DFT results

| crystal | symmetry | case | theory | result |
|---|---|---|---|---|
| Ge2Bi3SbTe8 | P1 | - | r²SCAN+rVV10 | lattice constant a 4.312 Å; lattice constant b 7.484 Å; lattice constant c 14.17 Å |
| Ca5MgS6 | C2/m | - | r²SCAN+D4 | calculated smallest direct gap 3.536 eV |
| WPt₅Cu₄(101) | P4/mmm, No. 123 | 10.9 Å film | r²SCAN | density of states within about 0.2 eV of the Fermi level 0.717 states/eV per atom |
| La4Cu4O4SSe3 | P4mm | Lu substituting for La (site 3 of 3), 1 in 8 | PBEsol | lattice constant a 5.625 Å; lattice constant c 8.555 Å; mean distance from the doped site to its 4 nearest neighbours 2.167 Å; change in volume per atom -1.274 % |